DFT results

formula, system, method, remark, absolute vacuum-level difference between the two surfaces [eV], "ionization potential change ΔI compared with the bare slab (bulk valence band top to vacuum level, both faces averaged) [eV]"
unsupported 6-cation-layer HfO2 (010) slab cleaved from the monoclinic P21/c phase, each surface carrying 1 added HF per 26 Å², r2SCAN+rVV10, not checked against measurements; sensitive to the arrangement of H, 0.00, -0.40